Computed values

* TaW2N3 (P-62m): MACE-MPA-0 (machine-learned potential) formation energy per atom -0.5 eV/atom
* rhombohedral Ca2PI (R-3m): PBEsol formation energy per atom -1.5 eV/atom